According to r2SCAN+U+rVV10, Fe(SO4)(OH) (space group P-1) has a magnetization M of 0.00 μB/atom. At the r2SCAN+rVV10 level, Ba10Ga4O (space group I222) shows a magnetization M of 0.13 μB/atom. At the r2SCAN+rVV10 level, CdIn2GeN4 (space group I-42m) shows a magnetization M of 0.00 μB/atom. According to r²SCAN, Li4Mg5Zn16Se21Cl4 (space group I-4m2) has a magnetization M of 0.00 μB/atom.